1. Nb₄N₃ (niobium nitride) [I4/mmm, #139], solute Ge atoms, chemical potentials bounded by the elemental phases or spontaneous vacancy formation, competing compounds not considered: PBEsol on r2SCAN geometries (remark: the same calculation in r2SCAN missed its lab check) equilibrium activation energy for diffusion by the Nb vacancy mechanism, relative to its most stable site (Nb-rich limit) 5.28 eV, equilibrium activation energy for diffusion by the Nb vacancy mechanism, relative to its most stable site (N-rich limit) 3.25 eV
2. niobium carbide (NbC) [Fm3̄m, #225], solute V atoms, chemical potentials bounded by the elemental phases or spontaneous vacancy formation, competing compounds not considered: optB86b-vdW on r2SCAN geometries (remark: the same calculation in r2SCAN missed its lab check; this route is in doubt) equilibrium activation energy for diffusion by the Nb vacancy mechanism, relative to its most stable site (Nb-rich limit) 8.11 eV, equilibrium activation energy for diffusion by the Nb vacancy mechanism, relative to its most stable site (C-rich limit) 7.98 eV